* zinc blende GaAs, H(i)-Te(As), defect charge 0, point group C3v: PBEsol at r2SCAN's lattice bond length r(H–Ga) at the defect centre (64-site cell, one-point Brillouin-zone sampling) 1.632 angstrom